r2SCAN and r2SCAN+rVV10 gives Ba₄OBr₆ (space group P6₃mc, no. 186) an electronic permittivity of 3.31, an ionic permittivity of 4.52, a refractive index of 1.82, a birefringence of 0.006, a reflectance below the gap of 0.085 and an electronic polarisability of 37.7 Å³ per formula unit. r2SCAN gives AlIrFeTi (space group F4̄3m, no. 216) an electronic permittivity of 28.5, an ionic permittivity of 16.2, a refractive index of 5.34, a birefringence of 0.000, a reflectance below the gap of 0.468 and an electronic polarisability of 11.3 Å³ per formula unit. HSE06 gives WLaSr₂O₆ (space group C2/m, no. 12) an electronic permittivity of 4.29, a refractive index of 2.07, a birefringence of 0.068, a reflectance below the gap of 0.122 and an electronic polarisability of 18.8 Å³ per formula unit. HSE06 gives SrBa₂TeO₆ (space group R3̄, no. 148) an electronic permittivity of 3.50, a refractive index of 1.87, a birefringence of 0.010, a reflectance below the gap of 0.092 and an electronic polarisability of 17.3 Å³ per formula unit.